crystal & symmetry & system & theory & remark & magnetic moment [μB/atom] & experiment \\
\hline
Eu1 Ir2 Si2(1 0 0) & #139 & t$_{film}$ = 4.1 Å & r2SCAN meta-GGA & - & 1.37 & - \\
Ca2 Fe1 O6 Re1 & #14 & - & DFT-LDA & doubtful & 0.30 & saturation moment per atom 0.22 μB (double perovskite, 4.2 K, at 5 T) \\
NaLiMnI2Br2 & C2 & - & r2SCAN+rVV10 & - & 0.71 & - \\
Mn2CoZn & - & (110) film, about 8 Å thick, with Hg for the outermost Zn & HSE06 hybrid DFT & - & 2.39 & - \\
TaCo4Al3 & I4/mmm & - & r2SCAN meta-GGA & - & 0.28 & - \\
F2 Mn1 O6 S2 & #147 & - & r2SCAN+D3(BJ) & - & 0.45 & - \\
As1 Co1 Ni1(0 1 0) & #62 & t$_{film}$ = 3.5 Å & DFT (PBEsol) & - & 0.37 & - \\
Fe3Ge & Fm-3m & (110) surface, 6.0 Å film & HSE06 hybrid DFT & - & 2.23 & - \\
TiMnO4 & P2/c & - & HISS & not the ground state & 0.50 & - \\
Ba1 O4 Pb1 V1 & #63 & - & r2SCAN+rVV10 & - & 0.14 & - \\
Cs4IrS2O2 & P-1 & - & r2SCAN meta-GGA & - & 0.11 & - \\
VMnAl2 & - & (110) film, about 12 Å thick, with In for the outermost Al & BEEF-vdW & doubtful & 0.16 & - \\
Nb2 Se4 V1 & #12 & - & r2SCAN meta-GGA & not the ground state & 0.32 & - \\
Fe3 La2(10-10) & #164 & t$_{film}$ = 10.5 Å & DFT (PBEsol) & - & 0.81 & - \\
NpSe3 & P21/m & - & PBEsol+D4 & - & 0.75 & - \\
LaFe2Si & R3m & - & DFT (PBEsol) & - & 0.43 & - \\
Al5 Co1 Pd4 & #123 & - & BLYP & - & 0.04 & - \\
Bi1 Cl6 Cu1 Tl1(1 0 0) & #5 & t$_{film}$ = 10.4 Å & GAM & - & 0.11 & - \\
RbLiRuF6 & P312 & (11-20) surface, 7.9 Å film & HSEsol & - & 0.37 & - \\
Ag1 Au4 Mn1(1 0 1) & #123 & t$_{film}$ = 9.4 Å & DFT (PBEsol) & not the ground state & 0.69 & - \\
IrCo4Pt & P-3m1 & (10-10) surface, 11.3 Å film & r2SCAN meta-GGA & - & 1.45 & - \\
Co1 Cu2 Pt1(1 0 0) & #119 & t$_{film}$ = 7.4 Å & DFT (PBEsol) & - & 0.53 & - \\
Fe4 Sn6 Y1 & - & (001) surface slab, ≈9-Å-thick layer, indices in the ordered crystal's lattice basis & DFT-LDA & - & 0.51 & - \\
Pd2NiAu & R-3m & (10-10) surface, 4.0 Å film & r2SCAN meta-GGA & - & 0.43 & - \\